Computed values

Task: estimate the rev-vdW-DF2 result for the band of the antisymmetric Si-C stretch of CH3 bonded to Si (mixed with the motion of the slab's own bonds; rock of CH3 bonded to Si; 2 modes per cell) at the reacting site before the step O-SiMe3* + MoO2Cl2 → O-MoO2Cl* + SiMe3Cl (earlier: SiMe3(NMe2) binds at O-H and loses NMe2 as HNMe2) on α-cristobalite SiO2(101) with 4.9 single silanols per nm² (1.6 nm² cell).
Answer: average length of the stretching bonds 1.870 Å